Al/Sc-terminated Al3Sc(111) with adsorbed HN(CH3)2 by detailed balance with unit sticking on RPBE//rev-vdW-DF2 (remark: the same calculation in rev-vdW-DF2 missed its lab check on binding energies) => log₁₀ of the desorption rate coefficient in s⁻¹ at 200 °C 12.3, log₁₀ of the desorption rate coefficient in s⁻¹ at 300 °C 13.0, log₁₀ of the desorption rate coefficient in s⁻¹ at 400 °C 13.5
HCN adsorbed on the Ru(10-15) surface by detailed balance with unit sticking on RPBE//rev-vdW-DF2 (remark: the same calculation in rev-vdW-DF2 missed its lab check on binding energies) => log₁₀ of the desorption rate coefficient in s⁻¹ at 200 °C -1.3, log₁₀ of the desorption rate coefficient in s⁻¹ at 300 °C 1.9, log₁₀ of the desorption rate coefficient in s⁻¹ at 400 °C 4.2
AlCp adsorbed on Al-terminated RuAl(100) by detailed balance with unit sticking on optB88-vdW//rev-vdW-DF2 (remark: the same calculation in rev-vdW-DF2 missed its lab check on binding energies) => log₁₀ of the desorption rate coefficient in s⁻¹ at 200 °C 6.7, log₁₀ of the desorption rate coefficient in s⁻¹ at 300 °C 8.2, log₁₀ of the desorption rate coefficient in s⁻¹ at 400 °C 9.2
CH3C(O)NCH2 adsorbed on the Cu(111) surface by detailed balance with unit sticking on optB88-vdW//rev-vdW-DF2 (remark: the same calculation in rev-vdW-DF2 missed its lab check on binding energies) => log₁₀ of the desorption rate coefficient in s⁻¹ at 200 °C 5.2, log₁₀ of the desorption rate coefficient in s⁻¹ at 300 °C 7.5, log₁₀ of the desorption rate coefficient in s⁻¹ at 400 °C 9.1
Ni/Si-terminated NiSi(111) with adsorbed CH3F by detailed balance with unit sticking on rev-vdW-DF2 (remark: this method missed its lab check on binding energies) => log₁₀ of the desorption rate coefficient in s⁻¹ at 200 °C 12.0, log₁₀ of the desorption rate coefficient in s⁻¹ at 300 °C 12.2, log₁₀ of the desorption rate coefficient in s⁻¹ at 400 °C 12.3
ZnCl2 adsorbed on Rh(111) by detailed balance with unit sticking on r²SCAN+rVV10//rev-vdW-DF2 (remark: the same calculation in rev-vdW-DF2 missed its lab check on binding energies; some starts fell apart, so it may be short-lived; the slab's lower magnetic state isn't used) => log₁₀ of the desorption rate coefficient in s⁻¹ at 200 °C -8.1, log₁₀ of the desorption rate coefficient in s⁻¹ at 300 °C -4.0, log₁₀ of the desorption rate coefficient in s⁻¹ at 400 °C -1.2
CH3OH adsorbed on Ni-terminated δ-Ni2Si(100) (axes b < a < c) by detailed balance with unit sticking on optB88-vdW//rev-vdW-DF2 (remark: the same calculation in rev-vdW-DF2 missed its lab check on binding energies) => log₁₀ of the desorption rate coefficient in s⁻¹ at 200 °C 7.6, log₁₀ of the desorption rate coefficient in s⁻¹ at 300 °C 9.0, log₁₀ of the desorption rate coefficient in s⁻¹ at 400 °C 10.0
C2H2 on Si-terminated C54-TiSi2(111) by detailed balance with unit sticking on r²SCAN+rVV10//rev-vdW-DF2 (remark: the same calculation in rev-vdW-DF2 missed its lab check on binding energies) => log₁₀ of the desorption rate coefficient in s⁻¹ at 200 °C -9.9, log₁₀ of the desorption rate coefficient in s⁻¹ at 300 °C -5.1, log₁₀ of the desorption rate coefficient in s⁻¹ at 400 °C -1.9
Mo((CH3)3CN)2(N(CH3)2)2 adsorbed on Mo/Si-terminated tetragonal MoSi2(110) by detailed balance with unit sticking on r²SCAN+rVV10//rev-vdW-DF2 (remark: the same calculation in rev-vdW-DF2 missed its lab check on binding energies) => log₁₀ of the desorption rate coefficient in s⁻¹ at 200 °C -10.8, log₁₀ of the desorption rate coefficient in s⁻¹ at 300 °C -4.7, log₁₀ of the desorption rate coefficient in s⁻¹ at 400 °C -0.4
CH3CHCCCH2 adsorbed on Ru/Si-terminated CsCl-type RuSi(110) by detailed balance with unit sticking on r²SCAN+rVV10//rev-vdW-DF2 (remark: the same calculation in rev-vdW-DF2 missed its lab check on binding energies) => log₁₀ of the desorption rate coefficient in s⁻¹ at 200 °C -8.6, log₁₀ of the desorption rate coefficient in s⁻¹ at 300 °C -3.7, log₁₀ of the desorption rate coefficient in s⁻¹ at 400 °C -0.3
Al(acac)Cl2 adsorbed on Al/Ir-terminated IrAl(110), acac: acetylacetonate by detailed balance with unit sticking on optB88-vdW//rev-vdW-DF2 (remark: the same calculation in rev-vdW-DF2 missed its lab check on binding energies; some starts fell apart, so it may be short-lived) => log₁₀ of the desorption rate coefficient in s⁻¹ at 200 °C 2.1, log₁₀ of the desorption rate coefficient in s⁻¹ at 300 °C 5.4, log₁₀ of the desorption rate coefficient in s⁻¹ at 400 °C 7.6
atomic Cl adsorbed on Al/Rh-terminated RhAl(110) by detailed balance with unit sticking on optB88-vdW//rev-vdW-DF2 (remark: the same calculation in rev-vdW-DF2 missed its lab check on binding energies) => log₁₀ of the desorption rate coefficient in s⁻¹ at 200 °C -22.6, log₁₀ of the desorption rate coefficient in s⁻¹ at 300 °C -16.2, log₁₀ of the desorption rate coefficient in s⁻¹ at 400 °C -11.7